A sheet of InSbSSe2 (P3m1) (3 layers) was studied in PET-OMat-S+D3(BJ) (machine-learned potential), where its cleaving energy equals 0.38 J m-2.

A sheet of ZnS₂C₂O₆F₆ (R-3) (2 layers) was studied in rVV10, where its cleaving energy equals 0.17 J m-2.

Within rev-vdW-DF2, a sheet of HfPtS4 (C2/m) (1 layer) is found to have a cleaving energy of 0.29 J m-2.

Within rVV10, a sheet of Sb₂SSeI₂ (Pm) (1 layer) is found to have a cleaving energy of 0.28 J m-2.

A sheet of TaZr₂S₆ (C2/m) (1 layer) was studied in rVV10, where its cleaving energy equals 0.41 J m-2.

Within PET-OMat-S+D3(BJ) (machine-learned potential), a sheet of ordered In₀.₅Ga₀.₅S (Cm) (1 layer) is found to have a cleaving energy of 0.42 J m-2.

A sheet of PbAt₂ (R-3m) (1 layer) was studied in rVV10, where its cleaving energy equals 0.28 J m-2.

A sheet of BSe (R3m) (2 layers) was studied in MACE-MPA-0+D3(BJ) (machine-learned potential), where its cleaving energy equals 0.12 J m-2.

Within r2SCAN+rVV10, a sheet of Sn₂CaS₅ (Pmmn) (1 layer) is found to have a cleaving energy of 0.24 J m-2.

A sheet of V₂Sn₂PtSe₁₀ (Cm) (1 layer) was studied in r2SCAN+rVV10 (remark: not the ground state), where its cleaving energy equals 0.32 J m-2.

Within PET-OMat-S+D3(BJ) (machine-learned potential), a sheet of orthorhombic SiAs₂ (2 layers) is found to have a cleaving energy of 0.41 J m-2.

Within rVV10, a sheet of P₂S₃ (Pmn2₁) (2 layers) is found to have a cleaving energy of 0.27 J m-2.